Computed values

Task: estimate the transition-state theory on HSE06-D3(BJ)//r²SCAN+rVV10 result for the reaction C4H9S* + H* → BuSH at a full inhibitor layer of butanethiol (bound by BuSH + OH* → C4H9S* + H2O; 3.8 per nm²) on hydroxylated monoclinic HfO2(-111) slab with a terminal OH density of 2.3 nm⁻² and a bridging OH density of 2.3 nm⁻² (supercell area of 1.31 nm²) (remark: r2SCAN+rVV10 missed its lab check on layers' densities and losses).
Answer: Arrhenius activation energy for desorption of the gaseous product at 250 °C 1.29 eV and log10(k_des/s⁻¹) of the gaseous product at 250 °C 5.6